Calculated properties

formula	symmetry	theory	V/N [Å³/atom]
Pt2Cu2Au	Cmmm	r2SCAN	14.6
YPd8Al4	I4/mmm	r2SCAN	15.6
NiPt9Ga2	P4/mmm	r2SCAN	14.8
SrAu8Al4	I4/mmm	r2SCAN	18.0
Mg2Ag5	C2/c	r2SCAN	17.6
Y3Pt8Zn	R3m	r2SCAN	18.3
Sc4NiPd3	P4/mmm	r2SCAN	17.3
Ag6In5Ga	Immm	r2SCAN	19.9